Computed values

According to r2SCAN, an O atom (bonded to 1 In, 1 Ga and 1 Zn; 3.48 Å from the defect) at interstitial H (charge -1; as a hydroxyl; nearest metals Ga at 2.5 Å, Ga at 2.7 Å, In at 2.7 Å, Ga at 3.3 Å and Zn at 3.3 Å) in amorphous InGaZnO4 of low density (5.24 g/cm³) (remark: such values missed their lab check; a learned potential made the glass; metals trap two of the electrons, and in HSE06 such forms are almost never as stable as charge +1; includes a lasting rearrangement of the glass) has a quadrupole coupling C_Q of ¹⁷O of 5.36 MHz and a field-gradient asymmetry η of 0.62.
At the LAK on r²SCAN geometries level, an O atom (bonded to 3 In and 1 Zn at 2.00 to 2.44 Å) in amorphous In-Ga-Zn-O (In:Ga:Zn = 2:1:1) (melt-quench model no. 4, without defects) (remark: such values missed their lab check; a learned potential made the glass) shows a quadrupole coupling C_Q of ¹⁷O of -2.43 MHz.